Computed values

## Nb<sub>12</sub>In<sub>3</sub>Sb (space group Pmmm)
r²SCAN results
electrons per atom (filled shells, Nb 4d): 4.3
band centre from the Fermi level (filled shells, Nb 4d): -1.74 eV
electrons per atom (filled shells, In 5s): 1.0
band centre from the Fermi level (filled shells, In 5s): -6.48 eV
electrons per atom (filled shells, In 5p): 2.3
band centre from the Fermi level (filled shells, In 5p): -2.52 eV

## GdCrON (space group Pca2<sub>1</sub>)
r²SCAN results
electrons per atom (filled shells, Gd 5d): 1.4
band centre from the valence band top (filled shells, Gd 5d): -3.96 eV
electrons per atom (filled shells, Gd 4f): 7.1
band centre from the valence band top (filled shells, Gd 4f): -4.69 eV
electrons per atom (filled shells, Cr 3d): 4.5
band centre from the valence band top (filled shells, Cr 3d): -2.02 eV

## Sc<sub>5</sub>MoRu<sub>6</sub> (space group Immm)
r²SCAN results
electrons per atom (filled shells, Sc 3d): 1.8
band centre from the Fermi level (filled shells, Sc 3d): -1.94 eV
electrons per atom (filled shells, Mo 4d): 5.0
band centre from the Fermi level (filled shells, Mo 4d): -3.07 eV
electrons per atom (filled shells, Ru 4d): 7.5
band centre from the Fermi level (filled shells, Ru 4d): -2.02 eV

## CaY (space group R-3m)
r²SCAN results
electrons per atom (filled shells, Y 4d): 2.1
band centre from the Fermi level (filled shells, Y 4d): -0.89 eV

## LiCm<sub>2</sub>OsO<sub>6</sub> (space group P2<sub>1</sub>/c)
r²SCAN results
electrons per atom (filled shells, O 2p): 4.9
band centre from the valence band top (filled shells, O 2p): -3.73 eV

## Tb<sub>5</sub>CoSb<sub>2</sub> (space group Pnma)
r2SCAN+rVV10 results
electrons per atom (filled shells, Sb 5p): 3.8
band centre from the Fermi level (filled shells, Sb 5p): -3.11 eV

## RaBe2Si2O7 (space group Pmn21)
r²SCAN results
electrons per atom (filled shells, Si 3p): 0.9
band centre from the valence band top (filled shells, Si 3p): -4.08 eV
electrons per atom (filled shells, O 2p): 5.1
band centre from the valence band top (filled shells, O 2p): -2.40 eV

## PaOS (space group P4/nmm)
r²SCAN results
electrons per atom (filled shells, S 3p): 4.4
band centre from the valence band top (filled shells, S 3p): -4.00 eV